Simulation summary

With r2SCAN-L, we obtain for ZrMoGe [Pnma] (remark: doubtful: it includes the strain energy of another functional's geometry) an E_f of -0.58 eV atom⁻¹. With r2SCAN+D3(BJ)-ATM, we obtain for an arsenic substitutional on sulfur (3-fold site) in LaCuS2 [P21/c] (substituted fraction x = 1/16) (remark: doubtful: it includes the strain energy of another functional's geometry) a ΔE_sub of 2.23 eV. Calculations on TiNi12Sb3 [P4/mmm] with GGA-PBEsol yield an elastic stiffness constant C33 of 273.9 GPa, an elastic stiffness constant C44 of 91.43 GPa and a Hill-averaged Poisson ratio of 0.323. With r²SCAN, we obtain for the (110) surface of chalcopyrite CuGaSe2 [I-42d] (7.9 Å film) an ionisation energy of 5.29 eV. With vdW-DF3-opt2, we obtain for the (101) surface of Y4AgZn [P4/mmm] (10.2 Å film) a work function φ of 3.17 eV. With PBEsol+U, we obtain for GdPdCd [P-62m] a DOS within ~0.4 eV of E_F of 0.644 states/eV per atom, a spin polarisation near the Fermi level of 10.54 % and a largest single-site spin moment (m_max) of 6.972 μB. Calculations on the zirconium disulphide (001) surface [Fd-3m] (7.7 Å slab) with HSE06 yield a mean nearest-neighbour distance of 2.478 Å, an extent of the slab's atomic coordinates along the surface normal of 5.607 Å and a closest atom–atom distance of 2.440 Å. With r2SCAN+SOC, we obtain for a neutral zinc antisite on the gallium site in TiRh4Zn2Ga [P4/mmm] (supercell size: 32 atoms) a DOS within ~0.4 eV of E_F of 0.264 states/eV per atom.